First-principles data

wurtzite GaN, manganese-on-gallium substitution complexed with a zinc-on-gallium substitution, charge -1, spin 2, about Cs symmetry, nucleus: Ga with 4 N at 1.92 to 1.96 Å, 3.16 Å from the atom with the most spin, mean of 2 alike by DD-PBE0 on HSE06 geometries => nuclear quadrupole coupling constant (NQCC) of gallium-69 -10.6 MHz, site spin magnetisation (Voronoi-cell integration) 0.008 electrons